1. heterobilayer of ZrSSe over HfSe₂, stacked AbC CaB, with atomic planes Se, Zr, S from the bottom up in the upper layer, stacking order: bottom → top, anions: uppercase, in-plane lattices: strained to match: rev-vdW-DF2 (remark: not checked against measurements) potential step ΔV (upper minus lower vacuum) 15.0 mV
2. PtSe₂-supported ZrSSe layer (S-Zr-Se bottom to top) in AbC BcA registry, stacking order: bottom → top, anions: uppercase, in-plane lattices: strained to match: HSE06-D3(BJ) on r2SCAN+rVV10 geometries (remark: not checked against measurements) potential step ΔV (upper minus lower vacuum) -79.4 mV